Simulation summary

We ran phonons alone in PBEsol, at 300 K on Ti5Cd2C3 (space group #166) and found that its mean free path of electrons at 300 K is 9.7 nm.
When Ni2Al3Si (space group P-4m2) is calculated with r2SCAN, for the best-conducting or the mean polarisation (remark: above a zero of ε1 at 2.18 eV that is too damped to count), the energy of the lowest plasmon for the best-conducting or the mean polarisation is 17.49 eV.